We ran a learned potential on amorphous Si70Mg30 oxide and found that its mass density (ρ) is 2.395 g/cm^3, its atomic number density ρ0 is 71.92 atoms/nm³ and its mean coordination of the cations is 4.185.
We ran r2SCAN+rVV10 on amorphous Hf0.59Si0.29Y0.12O1.94 (remark: a learned potential made the glass) and found that its mass density (ρ) is 6.878 g/cm^3, its modulus of elasticity in tension is 117 GPa, its average cation coordination is 5.69, its average nearest-neighbor bond length is 2.037 angstrom and its energy of formation from the elements is -3.51 eV atom⁻¹.
We ran r2SCAN+D3 on amorphous Se-As-Ga (40 at.% As and 10 at.% Ga, balance Se) (remark: a learned potential made the glass) and found that its form. energy is -0.138 eV atom⁻¹.
When amorphous Si55K30B15 oxide is calculated with r2SCAN+rVV10 (remark: a learned potential made the glass), the average nearest-neighbor bond length is 2.141 angstrom and the energy of formation from the elements is -2.77 eV atom⁻¹.
We ran r2SCAN+rVV10 on amorphous Ge0.5Te0.32Sb0.09Sn0.09 (remark: a learned potential made the glass) and found that its mass density (ρ) is 5.635 g/cm^3, its modulus of elasticity in tension is 41.4 GPa, its average coordination number Z is 3.31, its average nearest-neighbor bond length is 2.673 angstrom and its energy of formation from the elements is 0.0632 eV atom⁻¹.
When amorphous Se0.645As0.24Ge0.115 is calculated with r2SCAN+D3 (remark: a learned potential made the glass), the form. energy is -0.0793 eV atom⁻¹.
We ran r²SCAN on amorphous Ge15As13Sn6Se66 (remark: a learned potential made the glass) and found that its total dielectric constant (electronic + ionic) is 9.77.
When amorphous Si76B24 oxide is calculated with r²SCAN (remark: a learned potential made the glass), the total dielectric constant (electronic + ionic) is 3.74.
We ran r2SCAN+D3 on amorphous Se0.645As0.24Si0.115 (remark: a learned potential made the glass) and found that its form. energy is -0.157 eV atom⁻¹.
We ran r²SCAN on amorphous Si59B34Zr7 oxide (remark: a learned potential made the glass) and found that its total dielectric constant (electronic + ionic) is 4.44.
When amorphous Hf64Lu30Ti6 oxide is calculated with r2SCAN with HSE06's shift (remark: a learned potential made the glass), the calculated Tauc gap is 4.72 eV and the refractive index at a wavelength of 633 nm is 2.072.
We ran r2SCAN+rVV10 on amorphous Ta40Zr40Ti20 oxide (remark: a learned potential made the glass) and found that its mass density (ρ) is 6.401 g/cm^3, its modulus of elasticity in tension is 113 GPa, its average cation coordination is 6.09, its average nearest-neighbor bond length is 2.039 angstrom and its energy of formation from the elements is -3.32 eV atom⁻¹.
We ran r2SCAN+rVV10 on amorphous Si0.78B0.22O1.89 (remark: a learned potential made the glass) and found that its mass density (ρ) is 2.144 g/cm^3, its modulus of elasticity in tension is 54.5 GPa, its average cation coordination is 3.77, its average nearest-neighbor bond length is 1.575 angstrom and its energy of formation from the elements is -2.88 eV atom⁻¹.
When Co0.75B0.15Fe0.1 glass is calculated with r²SCAN (remark: a learned potential made the glass), the mass density (ρ) is 8.359 g/cm^3, the average coordination number Z is 12.3, the average nearest-neighbor bond length is 2.443 angstrom and the energy of formation from the elements is 0.0493 eV atom⁻¹.
When amorphous Se0.91P0.09 is calculated with r²SCAN (remark: a learned potential made the glass), the total dielectric constant (electronic + ionic) is 9.25.
We ran r2SCAN with HSE06's shift on amorphous B65Li27Al8 oxide (remark: a learned potential made the glass) and found that its calculated Tauc gap is 7.22 eV and its refractive index at a wavelength of 633 nm is 1.526.